Calculated properties

| Crystal | Space group | Case | Method | Remark | Result |
|---|---|---|---|---|---|
| Fe on Ga's site with added H near the interface of Si3N4 on the polar faces of GaN | - | 3.2 Å into the GaN from interface 1, the Ga face, (0001), of GaN against Si3N4 | HSE06 | one site in one model; its depth differs with its charge; not checked against measurements | dissociation energy for release of a free H atom, defect charge q = 0 in both initial and final states 2.45 eV; dissociation energy for release of a free H atom, defect charge q = -1 in both initial and final states 1.03 eV; E_bind(H) (isolated-atom reference, exothermic positive, EF at midgap of GaN) 2.45 eV; energy gain on capture of a neutral H atom from vacuum (Fermi level at the GaN conduction-band minimum, positive if exothermic) 1.69 eV |
| gas-phase dissociative ionization e⁻ + ZnMe2(SMe2) → ZnMe(SMe2)⁺ + CH3 + 2 e⁻ | - | - | CCSD(T)//ωB97X-D3(BJ) | not checked against measurements | 0 K thermochemical threshold energy 8.18 eV |
| zinc-blende ZnS | - | Pd(Zn) | r2SCAN with HSE06 band edges | such peaks were too low in GaN | PL band maximum ħω_max for radiative capture of a VBM hole in charge state -1 1.53 eV |
| a-InGaZnO (In:Ga:Zn = 5:1:6) | - | Zn atom (bonded to 4 O; to 5 O without the defect; 2.79 Å from the defect) at an O vacancy (charge +2; the missing O was bonded to 1 In and 2 Zn; nearest metals In at 2.2 Å, Zn at 2.7 Å, Zn at 2.8 Å, Zn at 2.8 Å and Zn at 3.0 Å) | LAK on r2SCAN geometries | such values missed their lab check; a learned potential made the glass; includes a lasting rearrangement of the glass; the sign means little, as η is near 1 | ⁶⁷Zn C_Q -27.2 MHz |
| hydroxylated alpha-phase Al2O3 (0001) with 15.3 × 10¹⁴ bridging OH groups per cm² | - | C atom (in a molecule with no bond to the surface; bonded to 2 H and 2 C; one of 2 alike) of intact adsorbed 3-hexyne, coverage 0.73 per nm² | r2SCAN+rVV10 | - | shortest C–H bond 1.09 Å; longest C–H bond length 1.10 Å; minimum C–C bond length 1.45 Å; maximum C–C bond length 1.53 Å; height z (z = 0 at the top heavy atom of the adsorbate-free surface) 3.0 Å |
| Be impurity at the coincidence-matched Cu(111)/Ta(110) (bcc) heterointerface | - | one solute atom per 0.78 nm², matched at 14:10 surface cells, rotated by 10.2°, Ta strained by 3.1% and -2.7% | r²SCAN | not checked against measurements; an idealized interface, with no sites tried inside the Ta | E_seg at the most favorable segregation site, relative to a substitutional site in bulk Cu (negative if bound) -0.27 eV |
| amorphous indium gallium oxide with an atomic In:Ga ratio of 1:5 | - | Ga atom (bonded to 5 O; to 4 O without the defect; 3.85 Å from the defect) at an O vacancy (charge 0; the missing O was bonded to 3 Ga; nearest metals Ga at 1.4 Å, Ga at 1.8 Å, Ga at 2.2 Å, Ga at 3.4 Å and Ga at 3.4 Å) | HSE06 on r2SCAN geometries | such values missed their lab check; a learned potential made the glass | nuclear quadrupole coupling constant C_Q of ⁷¹Ga -23.2 MHz |
| the reactant complex of the gas-phase protolysis Al(CH3)3 + CH3CH2OH → Al(CH3CH2O)(CH3)2 + CH4 | - | singlet | r2SCAN-D4//ωB97X-D3(BJ) | not checked against measurements | enthalpy minus the summed enthalpies of the isolated reactants, all at 298 K -84.5 kJ/mol |
| Al3 Ni2 | P-3m1, No. 164 | P diffusing interstitially, at rest P takes a site of Al and pushes that atom out, in the fastest direction, within the (001) plane | PBEsol + harmonic transition-state theory on rescaled r2SCAN geometries and vibrations | not checked against measurements; one saddle of the network is mostly a move of host atoms, with an assumed prefactor; most of the impurity would be trapped at vacancies, so a measured diffusivity would be lower | log10 of the diffusion coefficient in m²/s at 100 °C -17.7; log10 of the diffusion coefficient in m²/s at 400 °C -12.6; log10 of the diffusion coefficient in m²/s at 800 °C -10.3; diffusion activation energy Q (from the slope of the Arrhenius plot at 400 °C) 0.83 eV; log₁₀[D₀/(m² s⁻¹)] at 400 °C -6.4 |
| unsupported 5-cation-layer Hf0.5Zr0.5O2 (111) slab cleaved from the centrosymmetric orthorhombic Pbcn phase | - | indexed on a 4.9 × 5.7 × 5.2 Å cell, Hf and Zr in alternate planes, with 2 × (O replaced by NH) on each face per 48 Å² cell | one-shot HSE06 on r2SCAN+rVV10 orbitals and geometries | not checked against measurements; it may have no barrier to the lower form; sensitive to the arrangement of H; only metastable; the k-mesh can miss a band edge | ionization potential (IP) at the face with the higher vacuum level 6.33 eV; ionisation energy on the lower-vacuum-level side 6.19 eV; electron affinity Eea of the termination with the higher vacuum energy 1.58 eV; electron affinity of the surface with the lower vacuum level 1.44 eV; calculated band gap (counting any surface states) 4.8 eV |
| amorphous In-Ga-Zn oxide (In:Ga:Zn = 1:1:4) | - | O atom (bonded to 1 Ga and 2 Zn; 3.40 Å from the defect) at interstitial H (charge +1; as a hydroxyl; nearest metals Zn at 2.4 Å, Zn at 2.5 Å, Zn at 2.5 Å, Zn at 2.7 Å and In at 3.2 Å) | LAK on r2SCAN geometries | such values missed their lab check; a learned potential made the glass; the sign means little, as η is near 1 | electric quadrupole coupling constant C_Q of the O-17 nucleus 5.33 MHz |
| 2H-MoS2 | P63/mmc, No. 194 | C(S), net spin 0 μB at charge 0 and 1 μB at charge -1 | HISS | this method missed its lab check | charge-state transition level (0/-) referenced to the VBM 0.60 eV; charge-state transition level (0/-) under the CBM 0.73 eV |
| monoclinic HfO2 | P21/c | Sc on Hf's site next to W on Hf's site, charge -1, spin 1, about C1 symmetry, nucleus: W with 7 O at 1.99 to 2.21 Å, part of the defect and with the most spin | HSE06 | transition-metal guests' couplings missed their lab check; the orbital term is left out, and may be large; the isotropic part lacks core polarization; in a test radical the isotropic part was over 25% off the all-electron value | b(¹⁸³W) (hyperfine tensor with A∥ = a + 2b) 10.2 MHz |
| a-InGaZnO (In:Ga:Zn = 1:4:1) | - | O atom (bonded to 3 Ga; 2.42 Å from the defect) at interstitial H (charge -1; as a hydroxyl; nearest metals Ga at 2.4 Å, In at 2.4 Å, Ga at 2.5 Å, Zn at 2.6 Å and Ga at 2.7 Å) | LAK on r2SCAN geometries | such values missed their lab check; a learned potential made the glass; metals trap two of the electrons, and in HSE06 such forms are almost never as stable as charge +1 | electric quadrupole coupling constant C_Q of the O-17 nucleus 4.88 MHz |
| hexagonal La2O3 | P-3m1, No. 164 | (N(O)–N(O)) defect complex, charge +1, spin 1/2, on the O site with 6 La at a mean 2.73 Å and the O site with 4 La at a mean 2.39 Å, about Cs symmetry, nucleus: La with 6 O at 2.33 to 2.73 Å and 1 N at 2.91 Å, 2.91 Å from the atom with the most spin, mean of 2 alike | DD-PBE0 on HSE06 geometries | this charge is never the stable one; the isotropic part lacks core polarization | isotropic part of the ¹³⁹La hyperfine tensor -1.29 MHz; anisotropic ¹³⁹La hyperfine coupling constant b (A∥ = a + 2b) 2.55 MHz |
| the reaction MoCp(CO)2(NO)* + O* → Mo(cyclo[CCHCHCHCH])(CO)2(NO)* + OH* on Mo(321) precovered with 10.8 O per nm² | - | 1.67 nm² cell | RPBE//rev-vdW-DF2 | the clean surface's cell may differ in width | transition-state energy relative to that on the clean surface, both referenced to the gas phase 4.64 eV |
| zinc-blende GaP | - | As(Ga), charge -1, spin 1/2, about C3v symmetry, nucleus: As with 3 P at 2.40 to 2.42 Å, part of the defect and with the most spin | HSE06 | - | eQV_zz/h at the ⁷⁵As nucleus -218 MHz; η 0.00; net unpaired spin inside the atomic Voronoi polyhedron 0.306 electrons; s-orbital spin population in the atom's PAW sphere 0.069 electrons; net p-electron spin within the atom's projector augmented-wave sphere 0.135 electrons; d-projected spin magnetization within the atom's PAW sphere 0.002 electrons |
| adsorbate-free Cu (111) facet | - | Si atom (bonded to 3 O and C) of intact adsorbed (3-aminopropyl)triethoxysilane, coverage 0.67 per nm² | RPBE ΔSCF on r2SCAN+rVV10 geometries | not checked against measurements; the hole is probably overscreened in this small cell | core-level Si 2p3/2 binding-energy shift (relative to Si bonded to 3 O and C in gaseous APTES, after adding the adsorbate-free surface's work function) -0.20 eV |
| Ge4Se3S | P-1 | Si on Se's site, an ordered alloy, on the 2i site with 3 Ge neighbours at a mean 2.57 Å | HSE06 | - | minimum Si–Ge interatomic distance in charge state -1 2.46 Å; magnitude of the Si displacement from its lattice site for defect charge -1 0.19 Å; minimum Si–Ge interatomic distance in charge state -2 2.46 Å; magnitude of the Si displacement from its lattice site for defect charge -2 0.08 Å |
| Ta(110) with a terrace Cl density of 4.9 per nm² | - | etch step *TaO + *Cl → TaOCl(g) (the Ta is an adatom, and takes Cl from the terrace), 1.23 nm² cell | r2SCAN+rVV10 | not checked against measurements; other bonds change too | ΔE_rxn before desorption of the products 0.03 eV |
| Al on In's site with added H near the interface of amorphous HfO2 on amorphous In2O3 | - | 3.0 Å into the amorphous In2O3 from interface 1 | HSE06 | one site in one model; its depth differs with its charge; not checked against measurements | binding energy of H relative to interstitial H at 4.9 Å into the amorphous In2O3, positive for bound, EF at the a-In2O3 VBM -0.21 eV; binding energy (positive if bound) relative to interstitial H 4.9 Å into the amorphous In2O3, Fermi level at mid-gap of amorphous In2O3 -0.21 eV |
| thermal ALD of Ni onto the Ni(111) surface, Ni(CH2CHCH2)Cp pulse then (CH3)3CNH2 pulse | - | doses: 10 Pa for 2 s then 100 Pa for 10 s, with 5 s purges | a mean-field microkinetic model on r2SCAN+rVV10//rev-vdW-DF2 (worse than guessing on published processes) | this model missed its lab check; the model has no sink for the precursor's carbon, so any that stays limits growth; no growth of Ni, with solid C favoured; that may be false, as this functional puts deposition too far uphill | net Ni gain per ALD cycle at a substrate temperature of 100 °C 0.00 atoms/nm²; net Ni gain per ALD cycle at a substrate temperature of 200 °C 0.00 atoms/nm²; net Ni gain per ALD cycle at a substrate temperature of 300 °C 0.00 atoms/nm²; net Ni gain per ALD cycle at a substrate temperature of 400 °C 0.0058 atoms/nm² |
| amorphous indium gallium oxide with an atomic In:Ga ratio of 2:1 | - | O atom (of a hydroxyl; neighbours Ga at 2.18 Å (which has 6 O), In at 2.22 Å (5 O), In at 2.45 Å (6 O); H at 0.967 Å; 0.97 Å from the defect) at an O vacancy holding two H (charge +2; as one H on metal and a hydroxyl; the missing O was bonded to 2 In and 1 Ga; nearest metals Ga at 1.9 Å, In at 2.2 Å, In at 2.2 Å, In at 3.4 Å and In at 3.7 Å) | LAK on r2SCAN geometries | such values missed their lab check; a learned potential made the glass | electric quadrupole coupling constant C_Q of the O-17 nucleus -6.89 MHz; quadrupole asymmetry parameter η 0.43 |
| hydroxylated hexagonal (wurtzite) ZnO(10-10) with terminal OH at 3.0, bridging OH at 3.0 and H2O at 3.0 per nm² | - | C atom (in C5H7O2; bonded to H and 2 C) of reacted acetylacetone (enol) (split into C5H7O2 (on Zn) and H (on O)), coverage 0.75 per nm² | r2SCAN on r2SCAN+rVV10 geometries | other products may be lower | net Bader charge of the carbon atom in the ground state -0.02 e; final-state partial charge on C from Bader analysis, including the charge of the core hole -1.27 e; Bader electron gain ΔN of the adsorbate in response to core ionization (overestimates the transferred charge) 0.14 |